Calculated properties

gas-phase ion-pair formation e⁻ + Si(OH)(OtBu)3 → Si(OH)(OtBu)2⁺ + OtBu⁻ + e⁻ by B2GP-PLYP-D3(BJ)//ωB97X-D3(BJ) (remark: not checked against measurements) → thermodynamic threshold (T = 0 K) 9.26 eV
reaction Ru(PhEt)(chd)* + O* → Ru(cyclo[CH2CHCHCHCHCH])(PhEt)* + OH* on Ru(0001) precovered with 5.0 O per nm², 1.59 nm² cell, PhEt: ethylbenzene, chd: 1,3-cyclohexadiene by rev-vdW-DF2 (remark: this method missed its lab check on clean surfaces' barriers) → transition-state energy relative to the separately adsorbed reactants 2.03 eV
CHC* → CH* + C* on Co(0001) by RPBE//rev-vdW-DF2 (remark: not checked against measurements) → reaction energy with each species adsorbed separately 0.66 eV
bimolecular gas-phase abstraction step CH3 + BCl3 → CH3Cl + BCl2 by ωB97X-D3(BJ) → length of the reacting B–Cl bond in the first reactant 1.74 Å, Mayer bond index for the B-Cl bond that reacts in the first reactant 1.33, Hirshfeld partial charge on the B atom of the first reactant 0.16 e
bare Mo(110) versus amorphous Si3N4 with 4.3 NH2 and 4.3 NH per nm², initial uptake of MoOF4 after the inhibitor bis(dimethylamino)dimethylsilane (100 Pa; a full layer wherever it stays), precursor at 10 Pa by transition-state theory on rev-vdW-DF2//r2SCAN+rVV10 (no better than guessing on published processes) (remark: this method missed its lab check on sticking probabilities; first steps on ideal surfaces, not a film's selectivity; one patch of a glass that a learned potential made; the slab has a lower form; this approach missed its lab check on selectivity; uptake on Mo(110) is rough) → orders of magnitude by which uptake on Mo(110) is faster than on Si3N4 at 250 °C 0.0, orders of magnitude by which uptake on Mo(110) is faster than on Si3N4 at 400 °C 0.1, orders of magnitude by which uptake on Mo(110) is faster than on Si3N4 at 550 °C 0.2
splitting of chemisorbed Al(C2H5)3F into adsorbed Al(C2H5)3 and a fluorine adatom on Al-terminated Al3Ta(110) by rev-vdW-DF2 (remark: this method puts whole depositions too far uphill) → reaction energy with each species adsorbed separately 0.08 eV
Hf0.5Zr0.5O2:(Sc,Ta) in the polar Pca2₁ phase, on 6.25% and 6.25% of cation sites respectively, stress-free, one quasi-random Hf14Zr14Sc2Ta2O64 cell by DFT (r2SCAN) → direction-averaged clamped-strain static permittivity 24.1, low-frequency dielectric constant along [100], the long axis, at constant strain 20.9, static dielectric constant along b at fixed strain 26.3, static relative permittivity εr along the polar c-axis at constant strain 25.0
gaseous dmp, name: 3-dimethylaminopropyl radical by binary-encounter-Bethe (BEB) theory on Hartree-Fock orbitals with an ωB97M-V threshold (remark: not checked against measurements) → electron energy at the ionization cross section maximum 76 eV
Si2Cl6 on W(110) bearing a (2×1) half layer of O at threefold sites, coverage 0.88 per nm², intact by r2SCAN+rVV10 (remark: at best metastable, as a reacted form is lower in r2SCAN+rVV10) → shortest nonbonded distance from Cl of the adsorbed species to W of the substrate surface 3.58 Å, largest change in Si–Si bond distance upon adsorption 0.037 Å, largest change in Si-Cl bond length on adsorption 0.008 Å
the gas-phase dissociative electron attachment e⁻ + CoCp(CO)(NH3) → Co(CO)(NH3) + Cp⁻ by B2GP-PLYP-D3(BJ)//ωB97X-D3(BJ) (remark: not checked against measurements; the double hybrid and the other functionals disagree; a ground state's spin is unsure; spin-contaminated) → thermodynamic threshold (T = 0 K) 0.12 eV
gas-phase reaction TeH(OtBu) → Te + tBuOH by ωB97M(2)//PBE0-D3(BJ) (remark: not checked against measurements; spin-orbit coupling is treated only roughly) → ΔH_298K for the reaction 47.2 kJ mol⁻¹
amorphous In2O3, O atom (bonded to 3 In; 3.37 Å from the defect) at an O vacancy holding two H (charge +2; as one H on metal and a hydroxyl; the missing O was bonded to 4 In; nearest metals In at 2.0 Å, In at 2.3 Å, In at 2.4 Å, In at 3.0 Å and In at 3.7 Å) by DFT (r2SCAN) (remark: such values missed their lab check; a learned potential made the glass) → C_Q (e²qQ/h) of ¹⁷O 3.19 MHz, EFG asymmetry parameter η 0.70
bare (110)-oriented tantalum surface, ordered monolayer of the carboxylic acid C9H18O2 (R-COOH → RCOO* + ½ H2, R = octyl), 3.72 molecules per nm², 2 per cell by rev-vdW-DF2 (remark: this kind of calculation missed its lab check; a carboxylate has bent over, and binds through its carbon too) → monolayer height, measured from the uncoated surface's highest atom to the molecules' highest atom with H omitted 9.1 Å
tetragonal Ni2YB2C (I4/mmm), r2SCAN structure by DFT (r2SCAN) → Sharvin conductance per unit area through the (001) plane 0.671 ×10¹⁵ S/m², Sharvin conductance per unit area through the (100) plane 0.759 ×10¹⁵ S/m², Sharvin conductance per unit area through the (110) plane 0.807 ×10¹⁵ S/m², Sharvin conductance per unit area through the (101) plane 0.763 ×10¹⁵ S/m², Sharvin conductance per unit area through the (111) plane 0.797 ×10¹⁵ S/m²
clean (100)-oriented TaC surface, surface C atom (bonded to 5 Ta; level with the surface's top heavy atom; one of 13 alike) by r2SCAN+rVV10 → shortest C–Ta bond 2.23 Å, longest C–Ta bond 2.32 Å
gas-phase dissociative ionization e⁻ + GaCl2(NMe3) → GaCl2 + NMe3⁺ + 2 e⁻ by r2SCAN-D4//ωB97X-D3(BJ) (remark: not checked against measurements) → thermodynamic threshold (T = 0 K) 8.71 eV